amorphous Ga-Zn-O with Ga:Zn = 1:2, O atom (neighbours Zn at 1.92 Å (which has 4 O), Zn at 1.93 Å (4 O), Zn at 2.02 Å (3 O), Zn at 2.06 Å (5 O); 3.53 Å from the defect) at an O vacancy (charge 0; the missing O was bonded to 1 Ga and 3 Zn; nearest metals Zn at 1.7 Å, Zn at 1.8 Å, Zn at 1.9 Å, Ga at 3.0 Å and Zn at 3.2 Å) by LAK with a full core hole on r²SCAN geometries (remark: such values missed their lab check; a learned potential made the glass; includes a lasting rearrangement of the glass) => E_onset(with defect) − E_onset(without defect) for the same atom's O K-edge absorption -0.24 eV, O K-edge XAS centroid shift vs. the same atom in the defect-free structure 0.10 eV
Sr-doped polar orthorhombic Hf₀.₅Zr₀.₅O₂ (Pca2₁) with Sr on 3.12% of cation sites and charge-compensating vacancies on 1.56% of O sites, (001)-oriented film at +3% epitaxial strain, biaxial, one Zr₁₆Hf₁₅SrO₆₃ special quasirandom structure, uniform switching through the Pbcm phase, oxygen ions passing through the cation planes by r²SCAN+rVV10 => transition-state cell volume normalized per cation site 33.96 Å³, computed VBM–CBM gap (at the transition state) 3.33 eV